{"compound": "a-SiO2 surface at a coverage of 4.1 OH/nm²", "system": "gain peak (mostly the antisymmetric Si-O stretch of O bonded to two Si) in the infrared difference spectrum (after less before, reacting groups only, field normal to the surface, 20 cm-1 line width) of the step O-SiHCl2* + H2O → O-SiHCl(OH)* + HCl (earlier: SiHCl3 binds at O-H and loses Cl as HCl), 1.5 nm² per periodic cell", "method": "r²SCAN+rVV10", "remark": "not checked against measurements; one small patch, and a learned potential made the glass; the product may have lower forms", "IR intensity gained per cell (single-line equivalent at equal height) [km/mol]": 230}